Calculated properties

formula & space group & system & functional & remark & result & experimental value \\
\hline
Cr3MnAl2 & P4mm & on the lattice of Cr3MnGa2 & HSE06 hybrid DFT & without LO-TO splitting & highest Γ-point phonon frequency 447 cm-1 & - \\
hexagonal zinc metatitanate & - & - & DFT (PBEsol) & - & ε(0) 26 & static permittivity = 21 (ilmenite, ceramic, microwave, about 10 GHz) \\